Computed values

| compound | space group | case | functional | result |
|---|---|---|---|---|
| ordered W0.5Mo0.5Se0.5Te1.5 | P3m1 | +1.5% shear strain between [11-20] and [1-100] | HSE06@PBE | calculated band gap 1.1 eV |
| Fe4Co | Fmmm | -2% uniaxial strain along [010] | MEAM (force field) | volume 12 Å³ per atom |